* rhombohedral Y4N3 [R-3m, No. 166], (11-20) surface, 6.9 Å film: HSE06 theoretical band gap E_g 0.00 eV
* hexagonal Y3CBi [P63/mmc, No. 194], (10-10) surface, 5.8 Å film: HSEsol theoretical band gap E_g 0.00 eV
* orthorhombic Sn3Nb2 [Cmce, No. 64], (110) surface, 11.2 Å film: HSE03 theoretical band gap E_g 0.00 eV
* trigonal HgLiCsF6 [P312, No. 149], (11-20) surface, 10.9 Å film: MS-PBEl (remark: doubtful: the cells may differ in a second way, such as a distortion that only some of them made, so their differences needn't come from the stated change) theoretical band gap E_g 0.26 eV
* rhombohedral ScAsO3 [R3m, No. 160]: DD-r2SCANH theoretical band gap E_g 6.66 eV
* Cs2MgBr4 [I4/mmm]: revPBE0 theoretical band gap E_g 5.60 eV
* rhombohedral Ni9Ti2Zr [R-3m, No. 166]: HSE06 theoretical band gap E_g 0.00 eV
* monoclinic HgRhMg5 [C2/m, No. 12]: SOGGA theoretical band gap E_g 0.00 eV
* YWN3 [Pmc21], (010) surface, 17.7 Å film: HISS theoretical band gap E_g 2.72 eV
* cubic Cd4Te3Se [P-43m, No. 215]: BLYP theoretical band gap E_g 0.31 eV
* CoNiInSb [P21], (100) surface, 14.6 Å film: HSE12s+SOC theoretical band gap E_g 0.00 eV
* orthorhombic barium zinc oxide [Pna21, No. 33], (010) surface, 11.0 Å film: HSE12 theoretical band gap E_g 3.85 eV
* rhombohedral In2CS [R-3m, No. 166]: PBEsol theoretical band gap E_g 0.00 eV
* BiGaO3 [P21/c], (001) surface, 11.3 Å film: HSE06 theoretical band gap E_g 4.23 eV
* tetragonal Re4YSi2 [P42/mnm, No. 136], (001) surface, 4.1 Å film: HSE06 theoretical band gap E_g 0.00 eV
* cubic SnZnCoRh [F-43m, No. 216], (110) surface, 8.6 Å film: MS-B86bl theoretical band gap E_g 0.00 eV
* tetragonal In5Zr4Sc [P4/mmm, No. 123], (110) surface, 8.8 Å film: HSE06 theoretical band gap E_g 0.00 eV
* CuZrP2 [P4/nmm], (100) surface, 3.6 Å film: HSE06 theoretical band gap E_g 0.00 eV
* tetragonal In2GeS [I-42d, No. 122]: HSE06 theoretical band gap E_g 0.60 eV
* rhombohedral Zn3Ni2Pd2 [R-3m, No. 166], (110) surface, 10.5 Å film: mBEEF theoretical band gap E_g 0.00 eV
* cubic Ir3Ru [Pm-3m, No. 221], (111) surface, 4.4 Å film: PBEsol theoretical band gap E_g 0.00 eV
* tetragonal NiMgSi [P4/nmm, No. 129], (100) surface, 9.6 Å film: r2SCAN theoretical band gap E_g 0.00 eV
* InAl3As2Sb2 [P3m1], (11-20) surface, 4.2 Å film: PBEsol theoretical band gap E_g 1.62 eV
* AgMgSr6, (100)-cut slab, about 9 Å thick ({110} on the underlying tetragonal axes): BEEF-vdW theoretical band gap E_g 0.00 eV